Computed values

We ran LDA on a (100)-oriented surface of orthorhombic cobalt nickel silicide (CoNiSi₄) (Pmmn) (3.8 Å thick) (remark: doubtful: it includes the strain energy of another functional's geometry) and found that its surface energy γ is 1.8 J m-2.